Simulation summary

Within GFN1-xTB (tight binding), TiWS2Se2 in P-3m1 (+1% biaxial strain in the (0001) plane) (remark: doubtful: it relaxed to a cell whose proportions differ from the given one's by over 8%) is found to have a density of states within about 0.4 eV of the Fermi level of 0.636 states/eV per atom, an energy relative to the unstrained cell of 2.059 meV/atom and a mean in-plane stress, positive in tension of 1.678 GPa.

ordered NbReS2.5Te1.5 in P3m1, no. 156 (-2% (0001) biaxial strain) was studied in rev-vdW-DF2, where its density of states within about 0.4 eV of the Fermi level equals 0.665 states/eV per atom, its energy relative to the unstrained cell equals 7.367 meV/atom and its mean in-plane stress, positive in tension equals -3.299 GPa.